Calculated properties

| Crystal | Symmetry | Theory | Result |
|---|---|---|---|
| AuAg5 | P-62m | EAM (force field) | volume 17 Å³/atom |
| Hf₃Se₂ | I4/mmm, #139 | rev-vdW-DF2 | density of states within about 0.2 eV of the Fermi level 0.335 states/eV per atom |
| LiNaK₂SSe | Pmm2, #25 | WC | shear modulus (Hill average) 13.99 GPa; Young's modulus (Hill average) 35.51 GPa; Poisson's ratio (Hill average) 0.269; longitudinal speed of sound in a polycrystal 4.264 km/s; transverse speed of sound in a polycrystal 2.397 km/s |
| NaLiCuPS4 | I-4 | hybrid DFT (HSE06) | calculated band gap 3.2 eV |